Simulation summary

Calculations on the aqueous oxidation of the Ge-Si bond of GeH-Si at a corner of a ten-atom cage cut from silicon and capped with H, as on a (111) face, with Si elsewhere (a cluster model of SiGe) by H2O2 (with 3 extra explicit solvent waters and 1 molar etchant, an alternative (concerted oxidation) to the lowest-lying pathway found) with PBE0-D3(BJ)/SMD//B3LYP-D4 (remark: this method missed its lab check; ωB97M-V's barriers for Ge and SiGe are far above those from measured etch rates) yield a ΔG‡(25 °C, largest rise from reactants or any earlier minimum) of 120.0 kJ mol⁻¹.

With r2SCAN-D4/SMD//B3LYP-D4, we obtain for the breaking of the silicon-silicon bond in SiH2(SiH3)-SiH3 (a molecular model of silicon) by the HF2⁻ ion in water (3 additional explicit water molecules, 1 M etchant, associative mechanism) (remark: this method missed its lab check; rough, as its top isn't a saddle) a ΔG‡(25 °C, largest rise from reactants or any earlier minimum) of 108.8 kJ mol⁻¹ and a log10 of the Eyring rate constant per bond (s⁻¹) at 25 °C and 1 M etchant of -6.3.

With r2SCAN-D4/SMD//B3LYP-D4, we obtain for the aqueous cleavage of the Si-O bond of Si(OPO(OH)2)(OSiH3)2-OSiH3 (a cluster model of SiO2) by H3PO4 (3 additional explicit water molecules, 1 M etchant, associative mechanism) (remark: this method missed its lab check) a ΔG‡(25 °C, largest rise from reactants or any earlier minimum) of 49.8 kJ mol⁻¹ and a log10 of the Eyring rate constant per bond (s⁻¹) at 25 °C and 1 M etchant of 4.1.

Calculations on the aqueous oxidation of the Si-Si bond of SiH(SiH3)2-SiH3 (a cluster model of silicon) by H2O2 (3 further explicit waters, etchant at 1 mol/L, multistep oxidation) with ωB97M-V/SMD//B3LYP-D4 (remark: this method missed its lab check) yield a ΔG‡(25 °C, largest rise from reactants or any earlier minimum) of 132.2 kJ mol⁻¹, a log10 of the Eyring rate constant per bond (s⁻¹) at 25 °C and 1 M etchant of -10.4 and a base-10 logarithm of the second-order rate constant per bond in L/(mol·s) from the Eyring equation at 25 °C and infinite dilution of -10.4.

Calculations on the aqueous cleavage of the Si-N bond of Si(OH)3-N(SiH3)2 (a cluster model of silicon nitride) by OH⁻ (3 further explicit waters, etchant at 1 mol/L, associative path) with ωB97M-V/SMD//B3LYP-D4 (remark: this method missed its lab check; ωB97M-V's Si-N barriers are far below those from measured etch rates) yield a ΔG‡(25 °C, largest rise from reactants or any earlier minimum) of 68.6 kJ mol⁻¹, a log10 of the Eyring rate constant per bond (s⁻¹) at 25 °C and 1 M etchant of 0.8 and a base-10 logarithm of the second-order rate constant per bond in L/(mol·s) from the Eyring equation at 25 °C and infinite dilution of 4.0.

With LC-ωPBE-D3(BJ)/SMD//B3LYP-D4, we obtain for Zr–N bond scission in Zr(OH)3-NH2 (oxidized Zr nitride surface cluster) by aqueous HF in the presence of H3O⁺ (via initial addition of the incoming ligand to the metal, 1 M etchant as a preformed complex, 3 added explicit waters) (remark: this method missed its lab check; the metal has fewer neighbors than in many solids, so may react far more easily than its film; the metal may hold too few waters; ωB97M-V's barriers on metals are below measured ones) a ΔG‡(25 °C, largest rise from reactants or any earlier minimum) of 48.4 kJ mol⁻¹ and a lg(k/s⁻¹) per bond from Eyring theory at 25 °C and c(preassociated etchant) = 1 mol/L of 4.3.

Calculations on the aqueous reaction in which the HO2⁻ anion oxidizes the silicon–germanium bond of the SiGe model cluster SiH2F-GeH3 (1 M etchant, 3 extra explicit solvent waters, competing path to the lowest found, oxidation in multiple steps) with r2SCAN-D4/SMD//B3LYP-D4 (remark: this method missed its lab check; rough, as a constrained structure stands in for a saddle; ωB97M-V's barriers for Ge and SiGe are far above those from measured etch rates) yield a ΔG‡(25 °C, largest rise from reactants or any earlier minimum) of 46.3 kJ mol⁻¹.

With DLPNO-CCSD(T)/CBS//B3LYP-D4 plus ωB97M-V/SMD solvation, we obtain for the aqueous cleavage of the Si-O bond of Si(OH)2-O in the ring Si(OH)2O(Si(OH)2O) (a cluster model of strained SiO2) by HF (3 additional explicit water molecules, 1 M etchant, associative mechanism) (remark: this method missed its lab check) a ΔG‡(25 °C, largest rise from reactants or any earlier minimum) of 33.1 kJ mol⁻¹ and a log10 of the Eyring rate constant per bond (s⁻¹) at 25 °C and 1 M etchant of 7.0.